| Formula | Case | Method | Remark | Energy change on geometry relaxation after vertical electron attachment to the neutral (anion breaks into loosely associated fragments) [eV] |
|---|---|---|---|---|
| gaseous MoCl3(NCMe)2 | name: bis(acetonitrile)trichloromolybdenum | ωB97M-V//ωB97X-D3(BJ) | a ground state's spin is unsure | -1.05 |